At the BEEF-vdW on rev-vdW-DF2 geometries level, an ordered monolayer of the carboxylic acid C19H38O2 (R-COOH → RCOO* + H*, R = octadecyl, H* on a surface anion) on clean (0001) facet of α-phase Al2O3 (remark: not checked against measurements; a small difference, which magnifies errors) shows a reaction energy per additional molecule as coverage goes from 3.41 to 5.11 nm⁻² (negative if favourable) of -2.1 eV.

According to optB88-vdW//r²SCAN+rVV10, an inhibitor layer of aniline (bound by aniline → C6H6N* + ½ H2) on bare Mo(110) surface (1.54 nm² of surface per supercell) (remark: r2SCAN+rVV10 missed its lab check on layers' densities and losses; its electronic state is in doubt) has a stepwise reaction energy per added molecule for a coverage increase from 2.6 to 3.3 molecules/nm² of -0.27 eV.